Compound	Case	Functional	Remark	Result
(0001)-oriented α-Al2O3 with a hydroxylated surface (15.3 bridging OH sites/nm²)	ordered monolayer of the aminosilane C15H35NSi (O-H* + R-SiMe2(NMe2) → O-SiMe2R* + HNMe2, R = undecyl)	optB88-vdW on rev-vdW-DF2 geometries	this kind of calculation missed its lab check	surface coverage that minimizes the energy per molecule (out of 2.04, 2.56 and 3.41) 2.56 molecules/nm²
(-111) face of bare monoclinic HfO2	ordered monolayer of the phosphonic acid C10H6F17O3P (R-PO(OH)2 → RPO3H* + H*, R = 1H,1H,2H,2H-perfluorodecyl, H* on a surface anion)	BEEF-vdW on rev-vdW-DF2 geometries	this kind of calculation missed its lab check; at one density or more, protons moved, so the layer isn't quite the equation's product	surface coverage giving the lowest energy per molecule, out of 2.29 and 3.44 2.29 molecules/nm²
bare W(110)	ordered monolayer of the alcohol C18H38O (R-OH → RO* + ½ H2, R = octadecyl)	BEEF-vdW on rev-vdW-DF2 geometries	this kind of calculation missed its lab check	surface coverage that minimizes the energy per molecule (out of 3.54, 4.04 and 4.72) 4.72 molecules/nm²
clean Cu(111)	ordered monolayer of the carboxylic acid C7HF5O2 (R-COOH → RCOO* + ½ H2, R = pentafluorophenyl)	optB88-vdW on rev-vdW-DF2 geometries	this kind of calculation missed its lab check	surface coverage that minimizes the energy per molecule (out of 2.6, 3.04 and 3.64) 3.64 molecules/nm²